Calculated properties

| formula | system | method | remark | result |
|---|---|---|---|---|
| α-cristobalite SiO2(101) with 4.9 single silanols per nm² | etch step (*O)3Si(CF3) + H2O(g) → (*O)2Si(CF3)(OH) + *OH (H2O breaking the Si-O back bond), 1.63 nm² cell | RPBE//r²SCAN+rVV10 | not checked against measurements | adsorption energy ΔE_ads of the unreacted species (more negative = more strongly bound) -0.23 eV; reaction energy from separated reactants to product 0.38 eV; reaction energy from separated reactants to product at the most favorable site found 0.26 eV |
| fluorinated MgO(111), with 13.1 bridging F per nm² | band of the antisymmetric Mg-F stretch of F bonded to three Mg (mixed with the motion of the slab's own bonds; 15 modes per cell), 0.9 nm² cell | r²SCAN+rVV10 | such values missed their lab check in r2SCAN+rVV10 | harmonic vibrational frequency of the band's lowest mode 410 cm⁻¹; harmonic vibrational frequency of the band's highest mode 461 cm⁻¹ |
| a-WO3 with 4.1 OH/nm² (W native oxide model) | aniline adsorbed, A = 1.46 nm², P = 10 Pa | transition-state theory on ωB97M-V//r²SCAN+rVV10 | not checked against measurements; one patch of a glass that a learned potential made | log10 θ_mol,eq (fractional, non-reactive) at 250 °C -4.0 |
| thermal ALD of Al3Ti on Al-terminated Al3Ti(110) from TiCl4, then Al(CH3)2Cl, then H2 | doses: 10 Pa for 2 s then 100 Pa for 10 s then 100 Pa for 10 s, with 5 s purges | a mean-field microkinetic model on r²SCAN+rVV10//rev-vdW-DF2 (worse than guessing on published processes) | this model missed its lab check; saturation is unsure, as dense layers rebuild the surface; etching, with solid C favoured; that may be false, as this functional puts deposition too far uphill; the amount may depend on the film's assumed reach; the co-reactant alone keeps depositing its own metal | net Al loading per cycle at T = 300 °C -11 atoms/nm²; net Ti loading per cycle at T = 300 °C -3.7 atoms/nm² |
| pristine W(110) | full inhibitor layer of imidazole (bound by imidazole → C3H3N2* + ½ H2), in-plane cell area 1.48 nm², areal density of 6.1 molecules/nm² | r²SCAN+rVV10 | this method missed its lab check on layers' densities and losses | total reaction energy of the layer divided by its number of molecules -1.79 eV; reaction energy of putting back the most weakly held molecule -1.47 eV |
| a-In-Ga-O (cation ratio In:Ga = 3:1) | In atom (bonded to 5 O; 3.94 Å from the defect) at interstitial H (charge +1; as a hydroxyl; nearest metals In at 2.6 Å, In at 2.7 Å, In at 2.8 Å, Ga at 2.9 Å and In at 3.5 Å) | DFT-r2SCAN | not checked against measurements; a learned potential made the glass; without the cell's charged background, about 0.2 eV higher per unit of positive charge; with the core hole its sign may differ | initial-state In 1s core-level shift (CLS) from the mean In binding energy in the defect-free film 0.34 eV; initial-state indium 1s core-electron binding energy minus that of the same atom without the defect 0.08 eV |
| pristine RuAl(110) | F atom (in CF; bonded to C) of reacted CF2 (split into CF (on Ru) and F (on Al)), θ = 1.00 nm⁻² | PBEsol ΔSCF on r²SCAN+rVV10 geometries | not checked against measurements; other products may be lower | F 1s CLS vs. C-bonded F in gas-phase CF2 (WF of the adsorbate-free surface added) -4.78 eV |
| amorphous InGaZnO4 generated with a cooling rate of 3 K/ps | Zn atom (neighbours O at 1.90, 1.93 and 2.04 Å; H at 1.71 Å; nearest metal Zn at 2.79 Å; 1.71 Å from the defect) at interstitial H (charge 0; as H on metal; nearest metals Zn at 1.7 Å, Zn at 1.7 Å, Ga at 2.8 Å, In at 3.1 Å and In at 3.2 Å) | HSE06 on r²SCAN geometries | a learned potential made the glass; the structure isn't a minimum in HSE06; this form is never the stable one in HSE06 | atomic s spin population ρs in the PAW sphere 0.002 electrons; p contribution to the atom's net spin in its projector augmented-wave (PAW) sphere 0.024 electrons; d spin density integrated over the atom's PAW sphere 0.035 electrons |
| amorphous In-Ga-Zn oxide (In:Ga:Zn = 1:4:1) | Ga atom (bonded to 4 O; 3.97 Å from the defect) at interstitial H (charge -1; as a hydroxyl; nearest metals Ga at 2.4 Å, Ga at 2.5 Å, In at 2.6 Å, Ga at 2.7 Å and In at 2.9 Å) | DFT-r2SCAN | not checked against measurements; a learned potential made the glass; metals trap two of the electrons, and in HSE06 such forms are almost never as stable as charge +1; includes a lasting rearrangement of the glass; without the cell's charged background, about 0.2 eV higher per unit of positive charge; with the core hole its sign may differ | initial-state Ga 1s core-level shift (CLS) from the mean Ga binding energy in the defect-free film -0.70 eV; initial-state gallium 1s core-electron binding energy minus that of the same atom without the defect -0.59 eV |
| CF bound to hydroxylated monoclinic HfO2(-111), areal OH densities: terminal 2.3/nm², bridging 2.3/nm² | coverage 0.76 per nm², reacted: split into CO (with O from the surface, on Hf) and F (on Hf), 1 C-F bond opened | HSE06-D3//r²SCAN+rVV10 | not checked against measurements; other products may be lower | reactive adsorption energy E_ads vs. gas-phase adsorbate (more negative = stronger binding) -3.89 eV |
| gas-phase reaction InMe(NMe2)2 → InMe(NMe2) + NMe2 | - | a collision-limit estimate on r²SCAN-D4//PBE0-D3(BJ) | not checked against measurements | maximum possible log10 k∞ at 200 °C, k∞ in s⁻¹ -3.9; maximum possible log10 k∞ at 300 °C, k∞ in s⁻¹ 0.1; maximum possible log10 k∞ at 400 °C, k∞ in s⁻¹ 3.0 |
| gas-phase reaction MoBr5 + SiH4 → MoHBr4 + SiH3Br | - | transition-state theory on r²SCAN-D4//PBE0-D3(BJ) | not checked against measurements | common logarithm of the pseudo-unimolecular rate constant in s⁻¹ at 200 °C with the co-reactant at 100 Pa -3.8; common logarithm of the pseudo-unimolecular rate constant in s⁻¹ at 300 °C with the co-reactant at 100 Pa -2.7; common logarithm of the pseudo-unimolecular rate constant in s⁻¹ at 400 °C with the co-reactant at 100 Pa -2.0 |